{"formula": "amorphous SiO2 surface with OH at an areal density of 4.1 nm⁻²", "case": "Si atom (bonded to 2 Cl, and to O of the surface) of intact adsorbed SiCl2, coverage 0.69 per nm²", "xc": "PBEsol ΔSCF on r2SCAN+rVV10 geometries", "remark": "its lab check passed, but had no case like this; one small patch, and a learned potential made the glass; the surface is metastable, as it has a lower form; at best metastable, as a reacted form is lower", "Si 2p3/2 BE (vs. E_vac of the adsorbate-free surface, one-point calibration to experiment) [eV]": 107.83, "Si 2p3/2 binding energy shift relative to the substrate peak [eV]": -0.76}
{"formula": "amorphous Si3N4 with 4.3 NH2 and 4.3 NH per nm²", "case": "surface Si atom (bonded to 3 N, and to N of the adsorbate; 1.3 Å below the adsorbate-free surface's top heavy atom) beside intact adsorbed ZrCp(NMe2)3, coverage 0.86 per nm²", "xc": "PBEsol ΔSCF on r2SCAN+rVV10 geometries", "remark": "its lab check passed, but had no case like this; one small patch, and a learned potential made the glass; the surface is metastable, as it has a lower form; partly dissociated, with a bond stretched by over 18%; a bond of the surface opens", "Si 2p3/2 BE (vs. E_vac of the adsorbate-free surface, one-point calibration to experiment) [eV]": 105.85, "Si 2p3/2 binding energy shift relative to the substrate peak [eV]": 0.74}